Simulation summary

DFT-PBEsol run on CoNiGeSi (Pmc21), +1.5% uniaxial strain along [010], other dimensions held finished: density of electronic states g(E) within roughly 0.2 eV on either side of the Fermi level = 0.343 states/eV per atom, strain energy = 2.228 meV per atom, tension-positive uniaxial stress = 3.829 GPa